{"formula": "Mg12Zn2AlMoTe16", "sg": "I-42m, #121", "xc": "r²SCAN+rVV10", "shear modulus μ [GPa]": 13, "tensile modulus [GPa]": 35}
{"formula": "Cu3PSe2S2", "sg": "Pmn21, #31", "xc": "r²SCAN", "shear modulus μ [GPa]": 35, "tensile modulus [GPa]": 92}
{"formula": "sulvanite-type Cu3VTe4", "xc": "r²SCAN", "shear modulus μ [GPa]": 21, "tensile modulus [GPa]": 52}
{"formula": "Sn3GeO8", "sg": "C2/c, #15", "xc": "r²SCAN", "shear modulus μ [GPa]": 101, "tensile modulus [GPa]": 262}
{"formula": "microcline KAlSi3O8", "xc": "GGA-PBEsol", "shear modulus μ [GPa]": 28, "tensile modulus [GPa]": 73, "experiment": "shear modulus = 28.1 GPa (microcline, 298 K, Voigt-Reuss-Hill average); KAlSi3O8 (orthoclase, C2/m): Young's modulus = 63 GPa (natural mineral)"}
{"formula": "YIr3Sn2", "sg": "P6mm", "xc": "r²SCAN", "shear modulus μ [GPa]": 78, "tensile modulus [GPa]": 199}
{"formula": "La2AlVO6", "sg": "C2/m, #12", "xc": "r²SCAN+U", "shear modulus μ [GPa]": 59, "tensile modulus [GPa]": 162}
{"formula": "RbFe(CO3)(SeO3)", "sg": "R3, #146", "xc": "r²SCAN+U+rVV10", "shear modulus μ [GPa]": 23, "tensile modulus [GPa]": 60}
{"formula": "Ag2BeSiSe4", "sg": "I-4, #82", "xc": "r²SCAN", "shear modulus μ [GPa]": 19, "tensile modulus [GPa]": 52}
{"formula": "Bi(TeO3)I", "sg": "Pnma, #62", "xc": "r²SCAN+D4", "shear modulus μ [GPa]": 13, "tensile modulus [GPa]": 33}
{"formula": "AgSbO3", "sg": "R-3c, #167", "xc": "r²SCAN", "shear modulus μ [GPa]": 87, "tensile modulus [GPa]": 225}
{"formula": "Zr4Fe7Si", "sg": "P-3m1, #164", "xc": "r²SCAN", "shear modulus μ [GPa]": 90, "tensile modulus [GPa]": 223}
{"formula": "Li5AlO4", "sg": "Pmmn, #59", "xc": "r²SCAN", "shear modulus μ [GPa]": 56, "tensile modulus [GPa]": 139}
{"formula": "AlZr3Ti5WO20", "sg": "P-1, #2", "xc": "r²SCAN", "shear modulus μ [GPa]": 86, "tensile modulus [GPa]": 223}
{"formula": "ZrAuIn", "sg": "F-43m, #216", "xc": "r²SCAN", "shear modulus μ [GPa]": 56, "tensile modulus [GPa]": 145}
{"formula": "rock-salt HfC", "sg": "Fm-3m", "xc": "r²SCAN+rVV10", "shear modulus μ [GPa]": 198, "tensile modulus [GPa]": 470, "experiment": "shear modulus = 193 GPa (B1 NaCl), Young's modulus = 460 GPa"}